{"formula": "V", "sg": "Im-3m", "case": "(10-11) surface, 10.2 Å film", "xc": "rev-vdW-DF2", "vacuum work function [eV]": 4.94, "observed": "V (Im-3m): work function 4.13 eV (thermionic emission)"}